| Crystal | Space group | Case | Theory | Remark | Calculated E_g [eV] |
|---|---|---|---|---|---|
| MgYPd | P-62m | - | LDA (VWN) | - | 0.00 |
| Rb₂CdTiO₄ | I-4 | - | HSE06 | - | 4.52 |
| In2SnGeGa2Te6 | Amm2 | - | HSE06 | - | 0.00 |
| Cs₂LuScTe₄ | R-3m | - | HSE06 | - | 1.78 |
| ordered CuI₀.₇₅Cl₀.₂₅ | P-43m | -1% biaxial strain in the (001) plane | B3PW91 | doubtful: differences from other cells or methods may come from unequal k-meshes, smearings or other settings | 2.60 |
| Tl₂SCl₄Br₂ | I4/mmm | on the lattice of Cs2SCl4Br2 | SCAN | - | 2.21 |
| rubidium hexafluoroscandate | Fm-3m | - | r2SCAN | - | 7.06 |
| ordered In₀.₇₅Al₀.₂₅P₀.₇₅As₀.₂₅ | P3m1 | - | HSE06 | - | 1.41 |
| C₂H₁₂N₁₂O₄ | C2/c | at 3 GPa | DD-r2SCANH | - | 4.68 |
| C16H4Cl4N4 | P-1 | +1% biaxial strain in the (010) plane | evGW0@r2SCAN | - | 3.32 |
| Ru₃Pt | Imm2 | - | r2SCAN+rVV10 | - | 0.00 |
| In2BP2As | Cm | - | HSE06 | - | 0.72 |
| Zr₂PdAuGa₂ | P-3m1 | P-3m1 order with 25% unlike pairs | HSE06 | - | 0.00 |
| LiIn₂S₃I | Cm | on the lattice of LiIn2Se3I | r2SCAN | - | 1.67 |
| LiAgCuTaTe₄ | P222 | - | DD-PBE0 | - | 1.82 |
| ordered BeZnS₀.₅Te₁.₅ | Pmm2 | at 1.5 GPa | B1WC | - | 2.36 |
| Ba₇Y₃O₂ | Cmmm | - | HSEsol | - | 0.00 |
| magnesium sulfide | P3m1 | - | HISS+SOC | - | 5.07 |
| Hf5RhIr4 | P4/mmm | - | LDA | - | 0.00 |
| Be₂CuAlTe₄ | I-42m | - | DD-r2SCANH | - | 2.46 |
| TaMn2In | P4/mmm | no spin | r2SCAN | - | 0.00 |
| double perovskite LiLa₂RuO₆ | - | +1.2% biaxial strain in the (001) plane | HSE06 | - | 2.28 |
| silver phosphate | P-43n | +1.5% biaxial strain in the (001) plane | PBE0 | - | 2.49 |
| Ga₃B₃As₄Sb₂ | P3m1 | -2.4% biaxial strain in the (0001) plane | LDA | - | 0.00 |